Computed values

Q: What does TASK give for V_O defect in the interface region of a-Al2O3 on a-InGa3Zn2O8 (d = 6.3 Å from interface 1 into a-InGa3Zn2O8, first shell 1 Ga / 2 In / 1 Zn) (remark: one site in one model; shallow levels aren't counted; a lower structure may be missing)?
A: The stable charge state at the VBM of amorphous InGa3Zn2O8 is 2 e and the charge state of lowest formation energy at the conduction band minimum of amorphous InGa3Zn2O8 is 0.00 e.

Task: estimate the DFT-HSE06 result for oxygen vacancy with incorporated nitrogen near the interface between amorphous HfO2 and the amorphous InGa3Zn2O8 beneath it (a-HfO2 side of interface 1, d = 2.0 Å) (remark: one site in one model; shallow levels aren't counted; includes a wider rearrangement of the stack).
Answer: stable charge state at the VBM of amorphous InGa3Zn2O8 4 e and charge state of lowest formation energy at the conduction band minimum of amorphous InGa3Zn2O8 -1 e